Calculated properties

| Compound | Symmetry | System | Method | Remark | Result |
|---|---|---|---|---|---|
| MoW3S6Se2 | Cm, No. 8 | 2D sheet, 1 layer | PBE+D3(BJ) | - | energy of formation -0.77 eV/atom |
| CdZnSe2 | P-4m2, No. 115 | - | r²SCAN | doubtful: it includes the strain energy of another functional's geometry | energy of mixing from CdSe and ZnSe in the F-43m structure 15.21 meV/atom |